Calculated properties

Within r2SCAN, a free-standing 0.57 nm diameter [111] nanowire of OsAl (Pm-3m) (10 atoms per repeat, as Al5Os5) (remark: partly reconstructed from the ideal cut; magnetic here, unlike the bulk, perhaps spuriously; functionals differ widely on its moments) is found to have a largest atomic magnetic moment of 0.45 μB, a lowest atomic magnetic moment (negative if opposed to the largest) of -0.22 μB and a net sum of the atomic magnetic moments (per 10-atom cell) of 0.85 μB.